DFT results

When MgF2 (P42/mnm) is measured, the size of the birefringence is 0.012 (single crystal, at 589.3 nm). When MgF2 (rutile, P42/mnm) is measured, the refractive index is 1.378. r2SCAN, of the electrons alone, at long wavelengths gives MgF2 [I4/m] a refractive index of 1.324 and a birefringence of 0.025. r2SCAN gives Mg3InSb3 (magnesium indium antimonide) [P2/m] a formation energy of -0.4 eV/atom. r2SCAN predicts that TiFeCoAl intermetallic [P4/nmm] has a density of 6.58 g/cm³, an energy above competing phases of -10 meV/atom, a cohesive energy of 4.88 eV/atom and a states at Fermi level of 0.07 per eV per atom. r2SCAN+rVV10 gives Lu7Pd2Te2 (lutetium palladium telluride) [Imm2] a highest plasma frequency of 3.45 eV and a ratio of the highest to the middle plasma frequency of 3.0. G₀W₀@r2SCAN gives AlTaO4 (aluminium tantalate) [I4_1md] a least direct gap by G0W0 from r2SCAN of 4.94 eV and an excess of the least direct gap over the band gap by G0W0 from r2SCAN of 0.00 eV. r2SCAN+rVV10 predicts that K2BaCu3Sb3 (potassium barium copper antimonide) [R-3c] has a density of 4.98 g/cm³, an energy above competing phases of 83 meV/atom, a cohesive energy of 3.21 eV/atom and a states at Fermi level of 0.34 per eV per atom. When Cu2ZnGeS4 (phase not stated) is measured, the electronic permittivity is 6.3 (Sellmeier extrapolation to infinite wavelength, spectroscopic ellipsometry). r2SCAN gives kesterite CZGS an electronic permittivity of 8.19. r2SCAN's bands with HSE06's correction to the gap (with spin-orbit coupling) predicts that Ra2Pb(BO3)2 [C2/m] (temperature: 300, carriers: holes, doping: 19) has a calculated band gap with spin-orbit coupling of 3.72 eV.